Task: estimate the LAK on r2SCAN geometries result for the 8 Ga atoms in amorphous multicomponent oxide with In, Ga and Zn cations in a mole ratio of 5:1:3 (non-defective cell, melt-quench realization 6) (remark: such values missed their lab check; a learned potential made the glass).
Answer: mean size of the quadrupole coupling C_Q of ⁷¹Ga (over all) 17.7 MHz, mean size of the quadrupole coupling C_Q of ⁷¹Ga (over the 4 bonded to 4 O) 17.2 MHz and mean size of the quadrupole coupling C_Q of ⁷¹Ga (over the 3 bonded to 5 O) 17.5 MHz

Task: estimate the LAK on r2SCAN geometries result for the 48 Ga atoms in Ga-Zn-O in the amorphous phase (Ga:Zn at. ratio 2:1) (non-defective cell, melt-quench realization 8) (remark: such values missed their lab check; a learned potential made the glass).
Answer: mean size of the quadrupole coupling C_Q of ⁷¹Ga (over all) 15.1 MHz, mean size of the quadrupole coupling C_Q of ⁷¹Ga (over the 38 bonded to 4 O) 15.8 MHz and mean size of the quadrupole coupling C_Q of ⁷¹Ga (over the 10 bonded to 5 O) 12.5 MHz

Q: What does r2SCAN with semicore states give for the 24 Ga atoms in In-Ga-O in the amorphous phase (In:Ga at. ratio 2:1) (non-defective cell, melt-quench realization 5) (remark: such values missed their lab check; a learned potential made the glass)?
A: The mean size of the quadrupole coupling C_Q of ⁷¹Ga (over all) is 19.6 MHz, the mean size of the quadrupole coupling C_Q of ⁷¹Ga (over the 10 bonded to 4 O) is 22.0 MHz and the mean size of the quadrupole coupling C_Q of ⁷¹Ga (over the 13 bonded to 5 O) is 18.4 MHz.

Q: What does LAK on r2SCAN geometries give for the 18 Ga atoms in In-Ga-O in the amorphous phase (In:Ga at. ratio 3:1) (non-defective cell, melt-quench realization 6) (remark: such values missed their lab check; a learned potential made the glass)?
A: The mean size of the quadrupole coupling C_Q of ⁷¹Ga (over all) is 15.2 MHz, the mean size of the quadrupole coupling C_Q of ⁷¹Ga (over the 10 bonded to 4 O) is 15.7 MHz and the mean size of the quadrupole coupling C_Q of ⁷¹Ga (over the 6 bonded to 5 O) is 15.2 MHz.